Simulation summary

2H-SnS<sub>2</sub>, Mn<sub>Sn</sub> defect, 1 in 9 by DFT-r2SCAN => theoretical widest gap in the density of states around E<sub>F</sub> 1.159 eV, theoretical energy gap between occupied and unoccupied states 1.159 eV; vs measured: undoped SnS2 (hexagonal, P-3m1): band gap = 2.3 eV
Nb2Co2In in P4/mbm by PET-OMat-S (machine-learned potential) => B<sub>0</sub> 171 GPa